hydroxylated m-HfO2(-111) with 2.3 terminal and 2.3 bridging OH groups per nm², band of the antisymmetric Hf-O stretch of O bonded to C and two Hf (mixed with the skeletal bend at Hf bonded to seven O; one mode per cell) at the reacting site after the step O-H* + Hf(OMe)4 → O-Hf(OMe)3* + MeOH, 1.3 nm² per periodic cell / r2SCAN+rVV10 (remark: such values missed their lab check in r2SCAN+rVV10; the product may have lower forms; less sure, as it couples to atoms that were held) / harmonic wavenumber 483 cm-1 / harmonic wavenumber with D in place of H 467 cm-1
otherwise hydrogen-covered silicon (110) face, band of the bend of SiH bonded to Si (mixed with the bend of SiH bonded to three Si; one mode per cell) at the reacting site after the step SiH3* → SiH* + H2(g) (at two bonded surface atoms (Si-SiH3 and Si-H)), 1.3 nm² per periodic cell / r2SCAN+rVV10 (remark: the product may have lower forms) / harmonic wavenumber 624 cm-1 / harmonic wavenumber with D in place of H 457 cm-1
beta-trisilicon tetranitride (space group #176), P-on-Si substitution paired with a B-on-Si substitution (P_Si–B_Si), charge 0, C1 symmetry, local vibrational mode: the 3rd highest of 6, mostly of atoms other than the defect's P and B, in a phonon gap / HSE06 at r2SCAN's lattice (remark: its lab check passed, but had no case like this) / harmonic wavenumber 818 cm-1
(101) surface of α-cristobalite SiO2 with 4.9 Q³ silanols/nm², band of the Si-O stretch of OH bonded to Si (the lower in wavenumber of 2 such; one mode per cell) at the reacting site after the step O-SiH2I* + H2O → O-SiH2(OH)* + HI (earlier: SiH2I2 binds at O-H and loses I as HI), 1.6 nm² per periodic cell / rev-vdW-DF2 (remark: such values missed their lab check in r2SCAN+rVV10; the product may have lower forms) / harmonic wavenumber 835 cm-1